cubic SrHg(100) on top of tetragonal Cu2ZnSnS4(100) was studied in r²SCAN+rVV10 (remark: this method failed a lab check: work of separation), where its work of separation equals 2.26 J/m². Within r²SCAN+rVV10, cubic Al(100) on top of hexagonal TiB2(10-11) is found to have a work of separation of 2.89 J/m², a shortest distance across of 2.13 Å and a contact potential of -0.282 eV. Within r²SCAN+rVV10, cubic NaCl(100) on top of hexagonal CaIn2P2(10-12) is found to have a work of separation of 0.411 J/m², a shortest distance across of 2.77 Å and an interface dipole of -1.54 eV. Within r²SCAN+rVV10, cubic Pt(100) on top of hexagonal AuSn(10-10), lattice match 2 is found to have a work of separation of 3.15 J/m², a shortest distance across of 2.58 Å and a contact potential of 1.42 eV. Within r²SCAN+rVV10, tetragonal Nb4N5(001) on top of cubic PbSe(100) (remark: this method failed a lab check: work of separation) is found to have a work of separation of 0.906 J/m². Within r²SCAN+rVV10, W(111) [Pm-3n] on top of rhombohedral Ba2NF(0001) (remark: this method failed a lab check: work of separation) is found to have a work of separation of 1.48 J/m². tetragonal Si3Ge(112) [diamond structure (110)] on top of orthorhombic La2TiO5(001) was studied in r²SCAN+rVV10, where its work of separation equals 1.79 J/m², its shortest distance across equals 1.67 Å and its interface dipole equals 2.42 eV. Within r²SCAN+rVV10, cubic Na(100) on top of rhombohedral NiS(11-20) is found to have a work of separation of 1.84 J/m², a shortest distance across of 2.65 Å and a contact potential of -2.84 eV. Within r²SCAN+rVV10, hexagonal CaAgAs(10-10) on top of rhombohedral RbLuSe2(0001) is found to have a work of separation of 0.826 J/m², a shortest distance across of 3.12 Å and an interface dipole of 2.33 eV. cubic Ag(100) on top of orthorhombic KAuO2(010) was studied in r²SCAN+rVV10 (remark: this method failed a lab check: work of separation), where its work of separation equals 0.298 J/m². hexagonal V2GaC(0001) on top of TiO2(101) [I41/amd] was studied in r²SCAN+rVV10 (remark: this method failed a lab check: work of separation), where its work of separation equals 2.51 J/m². cubic NbN(100) on top of cubic SrMg(100) was studied in r²SCAN+rVV10, where its work of separation equals 1.65 J/m², its shortest distance across equals 2.08 Å and its contact potential equals -0.207 eV. orthorhombic BaAg2(011) on top of cubic InP(110) was studied in r²SCAN+rVV10 (remark: this method failed a lab check: work of separation), where its work of separation equals 1.12 J/m². Within r²SCAN+rVV10, Pm-3m SrHg(100) on I4/mcm CsN3(100) (remark: this method failed a lab check: work of separation) is found to have a work of separation of 0.320 J/m². cubic ScNiSb(100) on top of cubic SrS(100) was studied in r²SCAN+rVV10, where its work of separation equals 1.47 J/m², its shortest distance across equals 2.46 Å and its interface dipole equals 1.85 eV. Sb(0001)/Ti-terminated Ti2SnC(0001) was studied in r²SCAN+rVV10, where its work of separation equals 2.14 J/m² and its spacing equals 2.31 Å.